First-principles data

amorphous InGaZnO4, O atom (bonded to 1 In, 2 Ga and 1 Zn; 3.29 Å from the defect) at an O vacancy holding one H (charge -1; as H on metal; the missing O was bonded to 2 In and 1 Ga; nearest metals Ga at 2.1 Å, Ga at 2.3 Å, In at 2.6 Å, In at 2.8 Å and In at 3.5 Å) by DFT-r2SCAN (remark: not checked against measurements; a learned potential made the glass; it may ionize in a larger cell; metals trap two of the electrons, and in HSE06 such forms are almost never as stable as charge +1; without the cell's charged background, about 0.2 eV higher per unit of positive charge; with the core hole its sign may differ) -> ΔEB(O 1s, initial state) with respect to the pristine-film O average -0.04 eV, initial-state O 1s core-level binding energy shift relative to the same atom in the defect-free structure 0.03 eV